DFT results

[the study of adsorption in HSE06 (starting from r²SCAN's structures)] D022 titanium trialuminide, (112)-oriented surface: adsorption energy of H by HSE06 = -0.65 eV, adsorption energy of N by HSE06 = -1.49 eV, adsorption energy of H less that of N by HSE06 = 0.84 eV
[the study of adsorption in HSE06 (starting from r²SCAN's structures)] Mg4CdO5 (C2/m), (101)-oriented surface: adsorption energy of H by HSE06 = 0.60 eV
[the study of adsorption in HSE06 (starting from r²SCAN's structures)] chalcopyrite copper iron sulfide, (100)-oriented surface, slab: large: adsorption energy of H by HSE06 = -0.91 eV
[the study of adsorption in HSE06 (starting from r²SCAN's structures)] W3Al (P4/nmm), (001) surface: adsorption energy of H by HSE06 = 0.02 eV